First-principles data

tetragonal KCuO in I4/mmm, (0 0 1) facet by r2SCAN+rVV10 => E_surf 0.43 J/m^2
Zn2NI in Pnma, (011) surface, another cut by r2SCAN+rVV10 (remark: may be polar) => E_surf 1.11 J/m^2
alpha-PbO2, (1 1 0) facet by r2SCAN+rVV10 => E_surf 1.13 J/m^2
tetragonal CsRhPb4 in P4/nbm, (0 0 1) facet, terminated at a different atomic plane by PBE => E_surf 0.25 J/m^2
tetragonal Sc2Hf2HO in P-4m2, (1 0 1) facet by PBE => E_surf 1.17 J/m^2
ThAuAs in Pnma, (101) surface by r2SCAN+rVV10 => E_surf 0.98 J/m^2
cubic LiYPtSn in F-43m, (1 1 1) facet by r2SCAN (remark: may be polar) => E_surf 1.23 J/m^2
orthorhombic BaLa2C6 in Fmmm, (0 0 1) facet by r2SCAN+rVV10 => E_surf 0.74 J/m^2
hexagonal Nb3Os2CuSn3 in P-62m, (10-11) facet by r2SCAN => E_surf 1.23 J/m^2
tetragonal LiPtBi in P4/nmm, (0 0 1) facet by r2SCAN+rVV10 => E_surf 0.45 J/m^2
hexagonal Rh7B3 in P63mc, (11-20) facet by r2SCAN => E_surf 2.27 J/m^2
cubic Ce2NiCu in Fm-3m, (1 1 0) facet by r2SCAN => E_surf 0.65 J/m^2
NdPaN2Se in Pnnm, (011) surface by r2SCAN => E_surf 0.89 J/m^2
trigonal Mg10Pd9Au2 in P-3, (11-20) facet by r2SCAN => E_surf 1.24 J/m^2
tetragonal AcPdGaSi2 in I4mm, (1 1 2) facet by r2SCAN => E_surf 1.02 J/m^2
2H-GaS, (0001) facet by r2SCAN+rVV10 => E_surf 0.13 J/m^2